DFT results

With GGA-PBEsol, we obtain for AgCuCdSnSe4 [I-4] a volume of 25.5 Å³/atom.